Computed values

At the ωB97M-V//ωB97X-D3(BJ) level, formation of the O⁺ fragment ion from gaseous MoOI₂⁺ by neutral loss of MoI₂ (remark: not checked against measurements) shows a D(0 K) of 11.38 eV.
According to PW6B95-D3(BJ)//ωB97X-D3(BJ), the homogeneous gas reaction in which Ni(PF₃)₃ oxidatively adds HI to afford NiHI(PF₃)₃ (remark: the same calculation in ωB97M-V missed its lab check on activation energies) has a singlet TS enthalpy at 298 K with respect to the isolated reactants (step 2 of 2) of -54.9 kJ/mol.
At the transition-state theory on r²SCAN+rVV10 level, a single Mo adatom on Cu(100) with 0.25 ML Pd substituted into the top layer (remark: not checked against measurements; the added element's arrangement is assumed; the prefactor is assumed, and may be tenfold off) shows a per-path rate constant for adatom exchange with a surface atom at 25 °C of 0.054 s⁻¹, a per-path rate constant for adatom exchange with a surface atom at 100 °C of 31 s⁻¹, a per-path rate constant for adatom exchange with a surface atom at 250 °C of 43000 s⁻¹ and a per-path rate constant for adatom exchange with a surface atom at 400 °C of 2.4e+06 s⁻¹.
According to DFT-HSE06, Bᵢ in BN (F4̄3m, No. 216) (charge 0, spin 1/2, about C2v symmetry, nucleus: N with 4 B at 1.52 to 1.58 Å, 2.23 Å from the atom with the most spin, mean of 4 alike) has a l = 1 component of the spin population in the atom's PAW sphere of 0.012 electrons.
At the DFT-r2SCAN level, a Si dangling bond (backed by three Si) with added OH near the interface of HfO2 on Si(001) (0.7 Å into the Si from interface 2, the lower (001) face of Si against HfO2) (remark: one site in one model; shallow levels aren't counted; a lower structure may be missing; the passivant also bonds to other atoms; a nearby site is lower; a lower state of another sort isn't counted) shows a stable charge state throughout the Si band gap of 0.00 e.
At the binary-encounter-Bethe (BEB) theory on Hartree-Fock orbitals with an ωB97M-V threshold level, gaseous BMe2(NHtBu) (name: (tert-butylamino)dimethylborane) (remark: not checked against measurements) shows a total cross section for ionization by electron impact at 70 eV of 20.2 Å², a total cross section for ionization by electron impact at 100 eV of 19.8 Å², a total cross section for ionization by electron impact at 200 eV of 15.7 Å², a total cross section for ionization by electron impact at 500 eV of 9.20 Å² and a total cross section for ionization by electron impact at 1000 eV of 5.57 Å².
At the r²SCAN with semicore states level, a Zn atom (bonded to 4 O at 1.90 to 2.09 Å) in amorphous multicomponent oxide with In, Ga and Zn cations in a mole ratio of 2:1:1 (quenched sample no. 3, free of defects) (remark: such values missed their lab check; a learned potential made the glass) shows an electric quadrupole interaction constant C_Q(⁶⁷Zn) of 27.9 MHz.
According to DFT-r2SCAN, interstitial O at the asymmetric 61.9° grain boundary (1 -5 5)/(-7 -1 1) (Σ17) in bcc Mo (site ranked 13 of 60 from the most stable by a learned potential, 0.71 solute atoms per nm²) has a minimum O-Mo distance of 2.01 Å, a Bader-analysis charge state of the oxygen solute (negative = electrons gained) of -1.22 e and a Voronoi atomic volume at the oxygen solute of 12.4 Å³.